DFT results

P42/nmc tetragonal Hf₀.₅Zr₀.₅O₂ containing 12.5% indium and 12.5% niobium on the metal sites, cell and ions relaxed to zero stress, single Hf₁₂Zr₁₂In₄Nb₄O₆₄ SQS cell by r2SCAN+rVV10 (remark: the cell is held, and may deform if free) => mean Born dynamical charge of In 3.64 e, mean Born dynamical charge of Hf 5.34 e, mean Born dynamical charge of Zr 5.42 e, mean Born dynamical charge of Nb 6.07 e, mean Born dynamical charge of O -2.62 e